Calculated properties

## LiAg2InCl6 in R3, constrained to the LiAg2BiCl6 lattice
r2SCAN-L results
electron effective mass: 0.45 m_e